First-principles data

- a single W adatom on two layers of pseudomorphic Ag on Ru(0001): RPBE (remark: not checked against measurements; the adatom is only metastable, as it can enter the surface; the search for paths was incomplete; a lower route may have been missed; a lower site may have been missed; the adatom is metastable, as it's lower once it enters or rearranges the surface; it may sink or react before it hops; the adatom is partly embedded, or the surface buckles under it; the added element's arrangement is assumed) surface migration energy by the hopping mechanism, easiest direction 0.139 eV